Simulation summary

h-boron nitride, +5.4% shear deformation between [1-100] and [11-20] / LDA / harmonic average of the effective mass of holes over crystal directions 1.193 mₑ
trigonal PbGe11 (space group P3m1) / PET-OMAD-S (machine-learned potential) / volume 24 Å^3/atom